Computed values

Si substituting for Al at the Σ3 (112)[1-10] symmetric tilt grain boundary in CsCl-type RuAl (one solute atom per 0.87 nm²) was studied in GGA-PBEsol (remark: not checked against measurements), where its E_seg at the most stable segregation site, relative to a substitutional site in bulk RuAl (negative if bound) equals 0.07 eV.
Cu substituting for Ru at the metastable form of the coincidence interface of RuAl(110) with O-terminated α-quartz SiO2(0001) (one solute atom per 1.26 nm², matched at 10:6 surface cells, rotated by 0°, SiO2 strained by 1.1% and -1%) was studied in RPBE (remark: not checked against measurements; an idealized interface, with no sites tried inside the SiO2; the partner has distorted; the clean interface may be only metastable; the host has moments that may be an artifact; the interface was relaxed in a higher electronic state; the solute relaxes over 1 Å off that site), where its E_seg at the most stable segregation site, relative to a substitutional site in bulk RuAl (negative if bound) equals -1.28 eV.
P replacing Ru at the coincidence heterointerface of RuAl(110) and the Ta-terminated (0001) face of WC-prototype TaN (one solute atom per 1.51 nm², matched at 6:10 surface cells, rotated by 24.7°, TaN strained by 1.6% and -0.5%) was studied in RPBE (remark: not checked against measurements; an idealized interface, with no sites tried inside the TaN; a lower, rearranged form isn't counted), where its E_seg at the most stable segregation site, relative to a substitutional site in bulk RuAl (negative if bound) equals -1.02 eV.
Within GGA-PBEsol, Cl substituting for Al at the coincidence interface of RuAl(110) with N-terminated TiN(111) (one solute atom per 1.64 nm², matched at 13:21 surface cells, rotated by 11.3°, TiN strained by 1.7% and -1.2%) (remark: not checked against measurements; an idealized interface, with no sites tried inside the TiN) is found to have an E_seg at the most stable segregation site, relative to a substitutional site in bulk RuAl (negative if bound) of -1.09 eV.